| compound | symmetry | system | functional | remark | result |
|---|---|---|---|---|---|
| gaseous Ti(OtBu)2⁺ | - | doublet, cation of: bis(tert-butoxo)titanium | ωB97X-D3(BJ) | - | center-to-ligand Ti-O separation 1.734 Å; O–Ti–O angle 127 degrees |
| rhombohedral Mg$_{2}$Ni$_{3}$P | No. 166 | (11-20) top surface, current in that plane and perpendicular to [1-10-1], single crystal with fully diffuse surfaces | r²SCAN + a Boltzmann size-effect model | not checked against measurements; its bulk resistivity comes from a calculation that missed its lab check | electrical resistivity as a 5 nm thin film at 295 K 32.3 μΩ-cm; electrical resistivity as a 10 nm thin film at 295 K 25.7 μΩ-cm; electrical resistivity as a 20 nm thin film at 295 K 22.3 μΩ-cm |
| bare Cu(111) | - | reaction C6H4N3* + H2 → benzotriazole + H* at a full inhibitor layer of benzotriazole (bound by benzotriazole → C6H4N3* + ½ H2; 4.7 per nm²), 1.48 nm² cell | rev-vdW-DF2//r²SCAN+rVV10 | r2SCAN+rVV10 missed its lab check on layers' densities and losses; other bonds change too | energy of the separated products relative to the separated reactants 0.77 eV; gaseous product desorption energy 1.15 eV |
| clean (001)-oriented slab of monoclinic HfO$_{2}$ | - | etch step CCl4(g) → CCl3 (near the surface, with no covalent bond to it) + Cl (on 2 Hf), where the CCl3 is held as a cation (CCl4 breaking its C-Cl bond), 1.06 nm² cell | rev-vdW-DF2//r²SCAN+rVV10 | not checked against measurements; the surface is metastable, as it has a lower form | adsorption energy before reaction (negative if bound) -0.50 eV |
| clean RuAl(110) surface | - | surface Ru atom (bonded to 6 Al and 4 Ru, and to N and O of the adsorbate; level with the adsorbate-free surface's top heavy atom) beside reacted NO (split into N (on Al and Ru) and O (on Al and Ru)), coverage 1.00 per nm² | RPBE ΔSCF on r²SCAN+rVV10 geometries | its lab check passed, but had no case like this; its calibration, in a metal, may not carry over; other products may be lower | Ru 3d5/2 core-electron binding energy (CEBE) from E$_{F}$ on a scale anchored to one measured line 279.38 eV |
| normal In-O bond near the interface of a-Al$_{2}$O$_{3}$ on a-InGaZnO$_{4}$ | - | 3.3 Å into the amorphous InGaZnO4 from interface 2, total charge 0, reaction: In-O + H2 → In-H + H-O | HSE | one path at one site in one model; may include a change elsewhere in the stack; the products have a lower arrangement; not checked against measurements | reverse energy barrier 0.29 eV; ΔE$_{rxn}$ 0.66 eV |
| bare α-quartz SiO2(0001), closed by siloxane bridges | - | reaction HfCl4 → HfCl3* + Cl* (dissociative adsorption), 1.44 nm² cell | RPBE//r²SCAN+rVV10 | not checked against measurements | adsorption energy before reaction (negative if bound) 0.24 eV; energy of the product at the best site found, relative to the separated reactants 4.77 eV |
| amorphous In-Ga-Zn-O (In:Ga:Zn = 3:1:1) | - | O atom (bonded to 1 In, 1 Ga and 1 Zn; 2.63 Å from the defect) at an O vacancy (charge 0; the missing O was bonded to 1 In and 2 Ga; nearest metals Ga at 1.6 Å, In at 1.7 Å, Ga at 2.4 Å, Zn at 2.6 Å and In at 3.4 Å) | HSE06 on r²SCAN geometries | such values missed their lab check; a learned potential made the glass; the sign means little, as η is near 1 | NQCC C_Q for ¹⁷O -3.74 MHz |